DFT results

Calculations on the (10-10) MnFe surface (P-3m1) (slab thickness = 4.2 Å) with DFT (PBEsol) (remark: doubtful) yield a mean distance to the closest neighbouring atom of 2.363 Å, a slab thickness between the outermost nuclei of 2.688 Å and a minimum distance between any two atoms of 2.361 Å.

Calculations on a (100) film of tin monoarsenide (thickness ≈ 8 Å, In substituted for the outermost Sn) with DFT (PBEsol) yield a mean distance to the closest neighbouring atom of 2.652 Å, an out-of-plane distance between the outermost atoms of 6.567 Å and a distance from a substituted site to the nearest host atom in the film of 2.636 Å.

With DFT (r2SCAN), we obtain for the (110) Zr<sub>2</sub>O surface (Pnnm) (slab thickness = 11.4 Å) a mean distance to the closest neighbouring atom of 2.256 Å, a slab thickness between the outermost nuclei of 10.55 Å and a minimum distance between any two atoms of 2.197 Å.

With DFT (PBEsol), we obtain for a (101) film of Hf<sub>2</sub>Ni<sub>2</sub>Ga (approximately 12 Å thick, indexed in the ordered unit cell, with Fe on the outermost Ni sites) a mean distance to the closest neighbouring atom of 2.498 Å, an out-of-plane distance between the outermost atoms of 11.05 Å and a distance from a substituted site to the nearest host atom in the film of 2.380 Å.

With DFT (r2SCAN), we obtain for the (001) Pd<sub>8</sub>InGa<sub>2</sub> surface (Immm) (slab thickness = 6.1 Å) a mean distance to the closest neighbouring atom of 2.586 Å, a slab thickness between the outermost nuclei of 4.108 Å and a minimum distance between any two atoms of 2.505 Å.

Calculations on the (001) LiCaAs surface (Pnma) (slab thickness = 15.7 Å) with hybrid DFT (HSE06) yield a mean distance to the closest neighbouring atom of 2.697 Å, a slab thickness between the outermost nuclei of 14.52 Å and a minimum distance between any two atoms of 2.544 Å.

With DFT (r2SCAN), we obtain for the (001) WRh<sub>2</sub> surface (I4<sub>1</sub>/amd) (slab thickness = 11.5 Å) a mean distance to the closest neighbouring atom of 2.619 Å, a slab thickness between the outermost nuclei of 9.554 Å and a minimum distance between any two atoms of 2.564 Å.

Calculations on the (10-11) Co<sub>2</sub>CuSn<sub>4</sub> surface (R-3m) (slab thickness = 7.0 Å) with DFT (r2SCAN) yield a mean distance to the closest neighbouring atom of 2.555 Å, a slab thickness between the outermost nuclei of 5.426 Å and a minimum distance between any two atoms of 2.478 Å.

With DFT (r2SCAN), we obtain for the (100) YZrAs surface (I4/mmm) (slab thickness = 6.1 Å) a mean distance to the closest neighbouring atom of 2.893 Å, a slab thickness between the outermost nuclei of 4.486 Å and a minimum distance between any two atoms of 2.821 Å.

Calculations on the (100) YScIn<sub>2</sub>N<sub>4</sub> surface (I-4m2) (slab thickness = 9.4 Å) with DFT (r2SCAN) yield a mean distance to the closest neighbouring atom of 2.255 Å, a slab thickness between the outermost nuclei of 7.211 Å and a minimum distance between any two atoms of 2.179 Å.

With DFT (r2SCAN), we obtain for the (010) Sc<sub>5</sub>Sb<sub>4</sub>Se surface (Immm) (slab thickness = 8.6 Å) a mean distance to the closest neighbouring atom of 2.832 Å, a slab thickness between the outermost nuclei of 6.176 Å and a minimum distance between any two atoms of 2.677 Å.

With DFT (r2SCAN), we obtain for the (100) Ba<sub>2</sub>CdP<sub>2</sub> surface (Cmc2<sub>1</sub>) (slab thickness = 4.4 Å) a mean distance to the closest neighbouring atom of 2.748 Å, a slab thickness between the outermost nuclei of 6.406 Å and a minimum distance between any two atoms of 2.536 Å.

Calculations on the (11-20) surface of AlB2-type CrB2 (P6/mmm) (4.4 Å film) with DFT (PBEsol) yield a mean distance to the closest neighbouring atom of 1.867 Å, a slab thickness between the outermost nuclei of 3.068 Å and a minimum distance between any two atoms of 1.703 Å.

With DFT (r2SCAN), we obtain for the (110) surface of Pt4Ag5 (I4/mmm) (12.0 Å film) a mean distance to the closest neighbouring atom of 2.780 Å, a slab thickness between the outermost nuclei of 10.42 Å and a minimum distance between any two atoms of 2.709 Å.

With DFT (r2SCAN), we obtain for the (11-20) TaW<sub>3</sub>N<sub>4</sub> surface (P-6m2) (slab thickness = 5.7 Å) a mean distance to the closest neighbouring atom of 2.088 Å, a slab thickness between the outermost nuclei of 4.211 Å and a minimum distance between any two atoms of 2.043 Å.

Calculations on the (010) surface of HfCo6Ga5 (Cmmm) (18.3 Å film) with DFT (r2SCAN) yield a mean distance to the closest neighbouring atom of 2.477 Å, a slab thickness between the outermost nuclei of 16.63 Å and a minimum distance between any two atoms of 2.423 Å.

With DFT (r2SCAN), we obtain for the (11-20) surface of MgPbSSe (P-6m2) (5.9 Å film) a mean distance to the closest neighbouring atom of 2.630 Å, a slab thickness between the outermost nuclei of 4.245 Å and a minimum distance between any two atoms of 2.423 Å.

Calculations on the (11-20) BaCuTeO<sub>6</sub> surface (P312) (slab thickness = 5.1 Å) with DFT (r2SCAN) yield a mean distance to the closest neighbouring atom of 1.901 Å, a slab thickness between the outermost nuclei of 4.120 Å and a minimum distance between any two atoms of 1.728 Å.

Calculations on a sheet of nickel phosphorus triselenide (R-3) (2-layer slab) with HSE06+D3 (remark: not the ground state) yield a mean distance to the closest neighbouring atom of 2.265 Å, an out-of-plane distance between the outermost atoms of 10.01 Å and an average interlayer distance d of 6.778 Å.

With DFT (r2SCAN), we obtain for the (010) TiNiGe surface (Pnma) (slab thickness = 7.4 Å) a mean distance to the closest neighbouring atom of 2.379 Å, a slab thickness between the outermost nuclei of 6.055 Å and a minimum distance between any two atoms of 2.312 Å.

Calculations on the (100) Co<sub>2</sub>PtPd surface (P4/nmm) (slab thickness = 8.0 Å) with DFT (PBEsol) yield a mean distance to the closest neighbouring atom of 2.462 Å, a slab thickness between the outermost nuclei of 6.764 Å and a minimum distance between any two atoms of 2.293 Å.

With DFT (r2SCAN), we obtain for the (11-20) tantalum heminitride surface (P-31m) (slab thickness = 10.5 Å) a mean distance to the closest neighbouring atom of 2.115 Å, a slab thickness between the outermost nuclei of 9.248 Å and a minimum distance between any two atoms of 2.071 Å.

With DFT (r2SCAN), we obtain for the (110) La<sub>3</sub>Pt<sub>2</sub>NiZnSn<sub>2</sub> surface (Amm2) (slab thickness = 7.8 Å) a mean distance to the closest neighbouring atom of 2.677 Å, a slab thickness between the outermost nuclei of 7.287 Å and a minimum distance between any two atoms of 2.367 Å.

With DFT (PBEsol), we obtain for the (110) Ti<sub>4</sub>FeZn surface (P4/mmm) (slab thickness = 8.3 Å) a mean distance to the closest neighbouring atom of 2.550 Å, a slab thickness between the outermost nuclei of 6.145 Å and a minimum distance between any two atoms of 2.389 Å.